DFT results

Q: What does harmonic transition-state theory on RPBE//rev-vdW-DF2 give for the reaction CHC(O)CCHCO* → CHCC(CH)O* + CO* on Ir(100)?
A: The 200 °C forward rate constant, log10(k/s⁻¹) is 10.8, the 300 °C forward rate constant, log10(k/s⁻¹) is 11.2, the 400 °C forward rate constant, log10(k/s⁻¹) is 11.5 and the lg(k_rev/s⁻¹) at 300 °C, site-normalised, unit coverages is 0.7.

Q: What does harmonic transition-state theory on r2SCAN+rVV10//rev-vdW-DF2 give for the reaction Al(CH3CH(CH2)CH3)2* + ZrCpCl3* → Al(CH3CH(CH2)CH3)2Cl* + ZrCpCl2* on Al-terminated D023-ZrAl3(110) (remark: the same calculation in rev-vdW-DF2 missed its lab check on barriers; only an estimate, as no saddle converged)?
A: The log10 of the site-normalized forward rate constant in s⁻¹ at unit coverages, 200 °C is 9.1, the log10 of the site-normalized forward rate constant in s⁻¹ at unit coverages, 300 °C is 9.7, the log10 of the site-normalized forward rate constant in s⁻¹ at unit coverages, 400 °C is 10.2 and the lg(k_rev/s⁻¹) at 300 °C, site-normalised, unit coverages is 6.3.

Task: estimate the harmonic transition-state theory on optB88-vdW//rev-vdW-DF2 result for the reaction RuCl* → Ru* + Cl* on Ru/Si-terminated CsCl-type RuSi(110) precovered with 14.4 Si per nm² (A = 0.97 nm²) (remark: the same calculation in rev-vdW-DF2 missed its lab check on clean surfaces' barriers; an adsorbed state may be short-lived; the surface itself rearranges).
Answer: 200 °C forward rate constant, log10(k/s⁻¹) 12.1, 300 °C forward rate constant, log10(k/s⁻¹) 12.2 and 400 °C forward rate constant, log10(k/s⁻¹) 12.2

Task: estimate the harmonic transition-state theory on rev-vdW-DF2 result for the reaction Al(N(CH3)2)3* + Ni(tmeda)Cl2* → Al(N(CH3)2)3Cl* + Ni(tmeda)Cl* on Al-terminated Ni2Al3(10-11) (tmeda: tetramethylethylenediamine) (remark: this method missed its lab check on barriers; only an estimate, as no saddle converged).
Answer: log10 of the site-normalized forward rate constant in s⁻¹ at unit coverages, 200 °C -35.4, log10 of the site-normalized forward rate constant in s⁻¹ at unit coverages, 300 °C -27.3, log10 of the site-normalized forward rate constant in s⁻¹ at unit coverages, 400 °C -21.5 and lg(k_rev/s⁻¹) at 300 °C, site-normalised, unit coverages -26.7